Computed values

Electrons as charge carriers in BaSr3Ti4O12 in I4mm was studied in HSE06+SOC, where its maximum PF/τ at 300 K equals 11 ×10¹⁰ W/(m K² s), its maximum PF/τ at 600 K equals 39 ×10¹⁰ W/(m K² s) and its maximum PF/τ at 900 K equals 73 ×10¹⁰ W/(m K² s).
Within HSE06+SOC, positive charge carriers (holes) in MgGa2SnAs4 in I-42m is found to have a maximum S²σ/τ at 300 K for abs(S) ≥ 100 μV/K of 6.4 ×10¹⁰ W/(m K² s) and a maximum S²σ/τ at 600 K for abs(S) ≥ 100 μV/K of 27 ×10¹⁰ W/(m K² s).